DFT results

## CsGa3Te8Cl12 in P1, start: HSE06
derived from G0W0@HSE06 results
G0W0 correction to the HSE06 band gap: 0.73 eV

## tetragonal Pd3IrFeMn3 in P4mm
r2SCAN results
remark: the magnetic order is undecided
highest magnetic moment on any atom: 3.89 μ_B
μ_0M: 0.83 T
Fermi-level spin polarization magnitude: 21 %
energy gain of the FM state over the most stable alternative spin configuration: -105 meV per magnetic atom

## rhombohedral V6Hf2LaSr7O24 in R-3m, double counting: following, bands: r2scan, kelvin: 600
r²SCAN+DMFT at 600 K results
smaller of the magnetic-ion shares of the valence and conduction band edge states in DMFT, taken as 0 when no gap exists or a wide band sets it: 0.00 %

## SrSn2Sb2As4 in P-3m1
PBEsol results
heat of formation: -0.3 eV/atom

## monoclinic InY2Li3F12 in P2/c
r2SCAN results
elastic shear modulus: 29 GPa
E: 77 GPa

## triclinic Mo2BaTe4 in P-1
r2SCAN results
magnetic moment: 0.0 Bohr magnetons per atom

## hexagonal TiSrSi4N7(10-11) slab in P63mc
r2SCAN results
remark: may be polar
surface energy: 1.8 J/m²

## rhombohedral FeY2S4 in R-3m
r²SCAN+rVV10 results
ρ: 3.81 g cm⁻³
E_hull (compound itself excluded from the hull): 177 meV atom⁻¹
cohesive energy (E_coh): 5.41 eV/atom